Formula; System; Theory; Remark; Result
α-cristobalite SiO2(101) with 4.9 single silanols per nm²; band of the antisymmetric C-H stretch of CH3 bonded to O (6 modes per cell) at the reacting site after the step O-H* + Hf(OMe)4 → O-Hf(OMe)3* + MeOH, 1.6 nm² cell; PBEsol; the product may have lower forms; average bond length for the stretching mode 1.106 Å
Si(100)-(2×1):H,OH (one of each per dimer, OH at the same end of every dimer in a row); "band of the Hf-O stretch of O bonded to Hf and Si (mixed with the motion of the slab's own bonds; Si-O stretch of O bonded to Hf and Si; one mode per cell) at the reacting site after the step O-H* + HfCl4 → O-HfCl3* + HCl, in-plane cell area of 1.2 nm²"; rev-vdW-DF2; the product may have lower forms; average bond length for the stretching mode 1.928 Å
hydroxylated α-Al₂O₃(0001) surface with 15.3 bridging OH groups per nm²; "band of the Al-O stretch of OH bonded to two Al (mixed with the motion of the slab's own bonds; one mode per cell) at the reacting site after the step O-H* + SiMe3Cl → O-SiMe3* + HCl, in-plane cell area of 1.4 nm²"; r2SCAN+rVV10; the product may have lower forms; "average bond length for the stretching mode 1.805 Å; longitudinal Cartesian force constant between the bonded atoms 11.2 eV/Å²"
hydroxylated monoclinic HfO₂(1̄11) with terminal and bridging OH densities of 2.3 and 2.3 nm⁻² respectively; band of the O-H stretch of weakly hydrogen-bonded OH bonded to Hf (one mode per cell) at the reacting site before the step (O)2HfCl2* + H2O → (O)2HfCl(OH)* + HCl (earlier: HfCl4 binds at O-H and loses Cl as HCl, then the grafted group loses Cl as HCl to another O-H), in-plane cell area of 1.3 nm²; r2SCAN+rVV10; -; "average bond length for the stretching mode 0.965 Å; longitudinal Cartesian force constant between the bonded atoms 48.0 eV/Å²; HB length (H...Cl) 2.53 Å"
NH₂/H-terminated AlN(101̄0) (one NH₂ on each surface Al, one H on each surface N); band of the antisymmetric N-H stretch of weakly hydrogen-bonded NH2 bonded to Al (4 modes per cell) at the reacting site after the step N-H* + MoO2Cl2 → N-MoO2Cl* + HCl, in-plane cell area of 0.9 nm²; rev-vdW-DF2; the product may have lower forms; average bond length for the stretching mode 1.025 Å
Ge(100)-(2×1):H,OH (one of each per dimer, OH at the same end of every dimer in a row); "band of the Hf-O stretch of O bonded to Ge and Hf (mixed with the Ge-O stretch of O bonded to Ge and Hf; one mode per cell) at the reacting site after the step O-H* + HfCl4 → O-HfCl3* + HCl, in-plane cell area of 1.3 nm²"; rev-vdW-DF2; the product may have lower forms; average bond length for the stretching mode 1.912 Å
amorphous InGaZnO4 with 6.9 OH per nm²; band of the O-H stretch of hydrogen-bonded OH bonded to In and Zn (one mode per cell), 1.2 nm² cell; rev-vdW-DF2; one small patch, and a learned potential made the glass; average bond length for the stretching mode 0.983 Å
fluorinated β-Ga2O3(010), with 2.9 terminal F and 8.7 bridging F per nm²; band of the Ga-F stretch of F bonded to Ga (4 modes per cell), in-plane cell area of 1.4 nm²; r2SCAN+rVV10; -; average bond length for the stretching mode 1.755 Å